| compound | symmetry | method | remark | energy of mixing from KCdSbCl6 and KCdSbBr6 in the P312 structure [meV/atom] |
|---|---|---|---|---|
| KCdSbBr3Cl3 | P1 | SCAN+rVV10 | doubtful: it includes the strain energy of another functional's geometry | -2.105 |